Simulation summary

[r2SCAN on HSE06 geometries] α-GaN, pair made of an indium dopant on a gallium site and a manganese dopant on a gallium site (In(Ga)–Mn(Ga)), +1 charge state, S = 3/2, symmetry close to C1: total net spin on gallium atoms = 0.11 electrons, total net spin on indium atoms = 0.01 electrons, total net spin on manganese atoms = 2.89 electrons, total net spin on nitrogen atoms = -0.01 electrons
[DFT-HSE06] beta-Ga₂O₃ (space group C2/m), pair made of a lithium dopant on a gallium site and an oxygen vacancy defect (Li(Ga)–Vac(O)), charge +2, spin 1, on the Ga site with 4 O at a mean 1.84 Å and the O site with 3 Ga at a mean 1.91 Å, about Cs symmetry: total net spin on gallium atoms = -0.04 electrons, total net spin on lithium atoms = -0.01 electrons, total net spin on oxygen atoms = 2.05 electrons
[PBEsol on HSE06 geometries] InGaZnO₄ (space group P2/m), osmium dopant on a gallium site (Os(Ga)), row-ordered Ga/Zn, charge state 0, S = 3/2, approximate Cs symmetry: total net spin on gallium atoms = 0.04 electrons, total net spin on indium atoms = 0.01 electrons, total net spin on oxygen atoms = 0.84 electrons, total net spin on osmium atoms = 2.00 electrons, total net spin on zinc atoms = 0.11 electrons
[DFT-HSE06] cubic GaP, pair made of a zinc dopant on a gallium site and a phosphorus vacancy defect (Zn(Ga)–Vac(P)), +1 charge state, S = 1/2, near-C3v symmetry (remark: this charge is never the stable one): total net spin on gallium atoms = 0.73 electrons, total net spin on phosphorus atoms = 0.22 electrons, total net spin on zinc atoms = 0.05 electrons
[DFT-HSE06] alpha-quartz SiO₂, pair made of a gallium dopant on a silicon site and a sulfur dopant on an oxygen site (Ga(Si)–S(O)), +2 charge state, S = 1/2, symmetry close to C1: total net spin on gallium atoms = 0.00 electrons, total net spin on oxygen atoms = 0.28 electrons, total net spin on sulfur atoms = 0.72 electrons, total net spin on silicon atoms = 0.00 electrons